compound	space group	system	theory	CBM depth below vacuum [eV]
trilithium niobate(011) surface	P2/c	Li2O-terminated, with O beneath, from the bulk band edges	HSE06	1.91
Rb2PbCr2O8(01-12) surface	R-3m	O-terminated, with Rb beneath, from the bulk band edges	r2SCAN	3.59